Computed values

AM05+U+SOC run on NiC2N2SeS (Cm) (remark: doubtful: it includes the strain energy of another functional's geometry) finished: energy of mixing from NiC2N2S2 and NiC2N2Se2 in the C2/m structure = 2.424 meV/atom